Simulation summary

PBE predicts that Ge2 Se3 Sn1 (Cm) has an atomic volume of 25.4 A^3/atom.
SevenNet-l3i5 (machine-learned potential) predicts that Al2SiO5 (Cmcm) has an E − E(P$\bar{1}$) of 91.53 meV atom⁻¹.